Simulation summary

| crystal | symmetry | theory | result | experiment |
|---|---|---|---|---|
| tetragonal YNi2Si2 | I4/mmm | DFT-r2SCAN | crystallographic density D_x 5.89 g cm⁻³; decomposition energy ΔE_d (compound minus competing phases) -60 meV atom⁻¹; cohesion energy 5.43 eV per atom; N(E_F) 0.60 per eV per atom | - |
| monoclinic Fe8Co2Ga | C2/m | DFT-r2SCAN | crystallographic density D_x 8.13 g cm⁻³; decomposition energy ΔE_d (compound minus competing phases) 45 meV atom⁻¹; cohesion energy 4.60 eV per atom; N(E_F) 0.45 per eV per atom | - |
| trigonal Ta3Mn7FeAl | P3m1 | DFT-r2SCAN | crystallographic density D_x 9.98 g cm⁻³; decomposition energy ΔE_d (compound minus competing phases) 80 meV atom⁻¹; cohesion energy 4.62 eV per atom; N(E_F) 0.63 per eV per atom | - |
| tetragonal Fe5Ge | P4/mmm | DFT-r2SCAN | crystallographic density D_x 8.02 g cm⁻³; decomposition energy ΔE_d (compound minus competing phases) 76 meV atom⁻¹; cohesion energy 4.52 eV per atom; N(E_F) 0.49 per eV per atom | - |
| Sc3Co2Si3 | Cmcm | DFT-r2SCAN | crystallographic density D_x 4.49 g cm⁻³; decomposition energy ΔE_d (compound minus competing phases) 5 meV atom⁻¹; cohesion energy 5.25 eV per atom; N(E_F) 0.40 per eV per atom | - |
| triclinic Hf7SiO16 | P1 | DFT-HSE06 | crystallographic density D_x 9.44 g cm⁻³; decomposition energy ΔE_d (compound minus competing phases) 98 meV atom⁻¹ | - |
| Na2OsO4 | P-62m | r2SCAN+rVV10 | crystallographic density D_x 6.18 g cm⁻³; decomposition energy ΔE_d (compound minus competing phases) 6 meV atom⁻¹; cohesion energy 4.73 eV per atom | - |
| orthorhombic dicobalt silicide | - | OFR2 | crystallographic density D_x 7.83 g cm⁻³; N(E_F) 0.80 per eV per atom | density = 7.28 g/cm³ (C37) |
| triclinic Na4SiO4 (sodium orthosilicate) | P-1 | DFT-r2SCAN | crystallographic density D_x 2.71 g cm⁻³; decomposition energy ΔE_d (compound minus competing phases) -72 meV atom⁻¹; cohesion energy 4.54 eV per atom | density = 2.5 g/cm³ |
| orthorhombic Fe3O4 (iron(II,III) oxide) | Imma | r2SCAN+U | crystallographic density D_x 5.11 g cm⁻³ | Fe3O4 (magnetite, Fd-3m): density = 5.17 g/cm³ (specific gravity) |
| Ba2Ti5O9 | P4/mmm | DFT-r2SCAN | crystallographic density D_x 5.56 g cm⁻³; decomposition energy ΔE_d (compound minus competing phases) 41 meV atom⁻¹; cohesion energy 6.46 eV per atom; N(E_F) 0.24 per eV per atom | - |
| hexagonal NaNbO2 | P63/mmc | r2SCAN+rVV10 | crystallographic density D_x 5.69 g cm⁻³; decomposition energy ΔE_d (compound minus competing phases) -101 meV atom⁻¹; cohesion energy 5.92 eV per atom | - |
| gehlenite C2AS | - | DFT-r2SCAN | crystallographic density D_x 3.07 g cm⁻³; decomposition energy ΔE_d (compound minus competing phases) 23 meV atom⁻¹; cohesion energy 6.29 eV per atom | density = 3.04 g/cm³ (gehlenite, specific gravity) |
| ZnTiNb2O8 | P2 | r2SCAN+rVV10 | crystallographic density D_x 5.41 g cm⁻³; decomposition energy ΔE_d (compound minus competing phases) 12 meV atom⁻¹ | - |
| Fe3Co4Si | P4/mmm | DFT-r2SCAN | crystallographic density D_x 7.97 g cm⁻³; decomposition energy ΔE_d (compound minus competing phases) 15 meV atom⁻¹; cohesion energy 5.00 eV per atom; N(E_F) 0.27 per eV per atom | - |
| orthorhombic HfTaRe | Imma | DFT-r2SCAN | crystallographic density D_x 16.39 g cm⁻³; decomposition energy ΔE_d (compound minus competing phases) -40 meV atom⁻¹; cohesion energy 7.68 eV per atom; N(E_F) 0.39 per eV per atom | - |
| 2H-barium cobaltite | P63/mmc | DFT-r2SCAN | crystallographic density D_x 6.22 g cm⁻³; decomposition energy ΔE_d (compound minus competing phases) -66 meV atom⁻¹; cohesion energy 5.08 eV per atom; N(E_F) 0.49 per eV per atom | density = 6.1 g/cm³ (BaNiO3 type) |
| Rb2AgVS4 | Fddd | r2SCAN+rVV10 | crystallographic density D_x 3.46 g cm⁻³; decomposition energy ΔE_d (compound minus competing phases) -29 meV atom⁻¹; cohesion energy 3.88 eV per atom | - |
| Ga2GeSe | I-42d | optB86b-vdW | crystallographic density D_x 4.98 g cm⁻³; decomposition energy ΔE_d (compound minus competing phases) 4 meV atom⁻¹ | - |
| NaZn2GaSe4 | I-42m | r2SCAN+rVV10 | crystallographic density D_x 4.61 g cm⁻³; decomposition energy ΔE_d (compound minus competing phases) 54 meV atom⁻¹; cohesion energy 3.16 eV per atom | - |
| V2Si2O7 | P-1 | r2SCAN+U | crystallographic density D_x 3.77 g cm⁻³; decomposition energy ΔE_d (compound minus competing phases) 44 meV atom⁻¹ | - |
| orthorhombic NiTeO3 (nickel tellurite) | Pnma | r2SCAN+U | crystallographic density D_x 6.63 g cm⁻³; decomposition energy ΔE_d (compound minus competing phases) 44 meV atom⁻¹ | - |
| MnNiSi | Pnma | DFT-r2SCAN | crystallographic density D_x 6.56 g cm⁻³; decomposition energy ΔE_d (compound minus competing phases) -70 meV atom⁻¹; cohesion energy 4.71 eV per atom; N(E_F) 0.24 per eV per atom | - |
| Bi2(SeO3)2(SeO4) | C2/c | r2SCAN+rVV10 | crystallographic density D_x 6.23 g cm⁻³; decomposition energy ΔE_d (compound minus competing phases) -23 meV atom⁻¹; cohesion energy 3.84 eV per atom | - |
| Zr3Cu3C | Fd-3m | DFT-r2SCAN | crystallographic density D_x 7.41 g cm⁻³; decomposition energy ΔE_d (compound minus competing phases) 31 meV atom⁻¹; cohesion energy 5.60 eV per atom; N(E_F) 0.63 per eV per atom | - |
| Ca2As2O7 | C2 | DFT-r2SCAN | crystallographic density D_x 3.59 g cm⁻³; cohesion energy 4.98 eV per atom | - |
| monoclinic Cs2PaF7 | C2/c | DFT-r2SCAN | crystallographic density D_x 5.67 g cm⁻³; decomposition energy ΔE_d (compound minus competing phases) -25 meV atom⁻¹; cohesion energy 5.16 eV per atom | - |
| monoclinic SrPd3P2 | C2/m | DFT-r2SCAN | crystallographic density D_x 7.44 g cm⁻³; decomposition energy ΔE_d (compound minus competing phases) 33 meV atom⁻¹; cohesion energy 4.30 eV per atom; N(E_F) 0.44 per eV per atom | - |
| monoclinic Ti3S4 | C2/m | DFT-r2SCAN | crystallographic density D_x 3.75 g cm⁻³; decomposition energy ΔE_d (compound minus competing phases) 35 meV atom⁻¹; cohesion energy 5.32 eV per atom; N(E_F) 0.54 per eV per atom | density = 3.798 g/cm³ (monoclinic superstructure of NiAs type, powder, pycnometry) |
| Hf3Zr2Ni2 | C2/m | DFT-r2SCAN | crystallographic density D_x 10.33 g cm⁻³; decomposition energy ΔE_d (compound minus competing phases) 33 meV atom⁻¹; cohesion energy 5.95 eV per atom; N(E_F) 0.80 per eV per atom | - |
| tetragonal Zr3Pd4Sb4 | I-42m | DFT-r2SCAN | crystallographic density D_x 7.81 g cm⁻³; decomposition energy ΔE_d (compound minus competing phases) -89 meV atom⁻¹; cohesion energy 4.79 eV per atom | - |
| NaCl-type strontium sulfide | - | DFT-r2SCAN | crystallographic density D_x 3.60 g cm⁻³; decomposition energy ΔE_d (compound minus competing phases) -381 meV atom⁻¹; cohesion energy 4.84 eV per atom | density = 3.643 g/cm³, cohesive energy = 910 kJ/mol (heats of formation) |